First-principles data

At the r2SCAN ΔSCF on r2SCAN+rVV10 geometries level, a surface Co atom (bonded to 9 Co, and to Cl of the adsorbate; 0.1 Å above the adsorbate-free surface's top heavy atom; one of 4 alike) beside intact adsorbed WCl5 on bare Co(0001) slab (coverage 1.19 per nm²) (remark: its lab check passed, but had no case like this; about the mean of a spin-split line) shows a Co 2p3/2 BE shift from the substrate signal of -0.20 eV, an initial-state part of BE(Co 2p3/2) − BE(substrate Co 2p3/2) of -0.18 eV and a core-hole screening contribution to the Co 2p3/2 BE shift relative to the substrate signal of -0.02 eV.